vdW-DF predicts that Mo2STe3 (Pm) has a density of states within about 0.2 eV of the Fermi energy of 0.321 states/eV per atom.